Computed values

compound & space group & system & theory & remark & result \\
\hline
CrTi2ZrN4 & P4/mmm & Nb substituting for Zr, 1 in 4 & r2SCAN & - & DOS within ~0.4 eV of E$_F$ 0.404 states/eV per atom; degree of spin polarisation around E$_F$ 5.76 %; largest atomic spin magnetic moment 2.682 μB \\
Ag$_3$InZn$_3$ & P6$_3$/m, #176 & neutral Ag monovacancy ($\mathrm{V_{Ag}}$), periodic cell with 28 atoms & SG4 & - & DOS within ~0.4 eV of E$_F$ 0.269 states/eV per atom \\
MoNb$_2$Se$_4$Te$_2$ & P3m1, #156 & Ta dopant on a Nb site ($\mathrm{Ta_{Nb}}$) (site 2 of 2), 25% Ta-doped & r2SCAN+rVV10 & - & DOS within ~0.4 eV of E$_F$ 0.633 states/eV per atom \\
AgInSr & P31m, #157 & Li dopant on an Ag site ($\mathrm{Li_{Ag}}$) (next to 3 In and 6 Sr), 1 out of 9 & PBEsol & - & DOS within ~0.4 eV of E$_F$ 0.594 states/eV per atom \\
W3VS7Te & P3m1 & neutral S vacancy (site 4 of 7), 36-atom cell & rVV10 & - & DOS within ~0.4 eV of E$_F$ 0.219 states/eV per atom; degree of spin polarisation around E$_F$ -23.75 %; total magnetization of the cell 2.503 μB; largest atomic spin magnetic moment 0.669 μB \\
NiB (nickel monoboride) & C2/c, #15 & Cl dopant on a B site ($\mathrm{Cl_{B}}$), 1 out of 16 & HSE06 & - & DOS within ~0.4 eV of E$_F$ 0.262 states/eV per atom \\
G-phase Al$_{16}$Ni$_7$Ti$_6$ & - & Zn dopant on an Al site ($\mathrm{Zn_{Al}}$) (12-fold site), 1 out of 16 & r2SCAN & - & DOS within ~0.4 eV of E$_F$ 0.390 states/eV per atom \\
Sr2Rh2GeSi & P4mm & Ca substituting for Sr (next to 4 Rh and 4 Si), 1 in 8 & PBEsol+SOC & - & DOS within ~0.4 eV of E$_F$ 0.520 states/eV per atom \\
Ti3NbAl2C2 & P3m1 & neutral Ti vacancy (site 2 of 3), 32-atom cell & r2SCAN & - & DOS within ~0.4 eV of E$_F$ 0.539 states/eV per atom \\
BaIr & P6$_3$/mmc, #194 & neutral Ir monovacancy ($\mathrm{V_{Ir}}$) (site 2 of 2), periodic cell with 32 atoms & r2SCAN & - & DOS within ~0.4 eV of E$_F$ 1.102 states/eV per atom \\
CuInGe2O6 & R3 & - & LDA & - & DOS within ~0.4 eV of E$_F$ 0.686 states/eV per atom \\
Sr2PdIn2Sn4 & I4/mmm & Ba substituting for Sr, 1 in 8 & HSE06 & - & DOS within ~0.4 eV of E$_F$ 0.429 states/eV per atom \\
CaGe$_2$Pd$_5$Y & P4/mmm, #123 & Al dopant on a Ge site ($\mathrm{Al_{Ge}}$), 1 out of 8 & HISS & - & DOS within ~0.4 eV of E$_F$ 0.365 states/eV per atom \\
CuF$_6$Pt & P$\bar{3}$1c, #163 & - & r2SCAN & doubtful: the cells may differ in a second way, such as a distortion that only some of them made, so their differences needn't come from the stated change & DOS within ~0.4 eV of E$_F$ 0.340 states/eV per atom \\
AuBaGe & P6$_3$/mmc, #194 & - & HISS & - & DOS within ~0.4 eV of E$_F$ 0.632 states/eV per atom \\
RuSb$_2$Y$_6$ & P$\bar{6}$2m, #189 & neutral Y monovacancy ($\mathrm{V_{Y}}$) (11-fold site), periodic cell with 27 atoms & HSE06 & - & DOS within ~0.4 eV of E$_F$ 0.661 states/eV per atom \\
ordered TaW$_{0.5}$Mo$_{0.5}$S$_4$ & Imm2, #44 & - & HSE06+D3(BJ) & - & DOS within ~0.4 eV of E$_F$ 0.284 states/eV per atom \\
UFeSi & Pnma & - & PBEsol & - & DOS within ~0.4 eV of E$_F$ 1.556 states/eV per atom \\
AlMo$_4$TiW$_2$ & R$\bar{3}$m, #166 & neutral Ti monovacancy ($\mathrm{V_{Ti}}$), periodic cell with 32 atoms & HSE06 & - & DOS within ~0.4 eV of E$_F$ 0.682 states/eV per atom \\
TiW2NbSe8 & P-6m2 & neutral Nb-on-W antisite, 36-atom cell & MS-B86bl & - & DOS within ~0.4 eV of E$_F$ 0.420 states/eV per atom \\
BaCa & R-3m & - & r2SCAN+SOC & - & DOS within ~0.4 eV of E$_F$ 1.400 states/eV per atom \\
BIr$_4$Mg$_2$Sc$_2$ & I4/mmm, #139 & C dopant on a B site ($\mathrm{C_{B}}$), 1 out of 4 & LDA & - & DOS within ~0.4 eV of E$_F$ 0.297 states/eV per atom \\
famatinite (Cu$_3$S$_4$Sb) & - & Bi dopant on a Sb site ($\mathrm{Bi_{Sb}}$), 1 out of 4 & r2SCAN & - & DOS within ~0.4 eV of E$_F$ 0.361 states/eV per atom \\
Co$_3$Fe$_2$Ga & P$\bar{3}$m1, #164 & - & r2SCAN+rVV10 & - & DOS within ~0.4 eV of E$_F$ 0.309 states/eV per atom; degree of spin polarisation around E$_F$ 6.38 %; largest atomic spin magnetic moment 3.052 μB \\